DFT results

Crystal, Symmetry, System, Functional, Result
Ba3Y2O6, "I4/mmm, No. 139", -, r²SCAN, K_0 91 GPa
RbV3O8 (100), "P21/m, No. 11", -, r²SCAN, ionization potential 6.1 eV
BaSrSiO4, "P212121, No. 19", -, r²SCAN, density 5.08 g cm⁻³; energy relative to competing phases -15 meV atom⁻¹; E_coh per atom 6.13 eV/atom
AgAlO2, Pna21, Be on Al's site, "the study of a defect (r2SCAN, against HSE06's band edges)", dopant defect formation energy with E_F at the centre of the gap 1.37 eV